Simulation summary

crystal & space group & system & functional & remark & ΔEf [eV atom⁻¹] \\
\hline
trigonal ordered Ge₀.₂₅Si₀.₇₅O₂ & #150 & P321 order with 50% unlike pairs & WC & doubtful: it includes the strain energy of another functional's geometry & -2.35 \\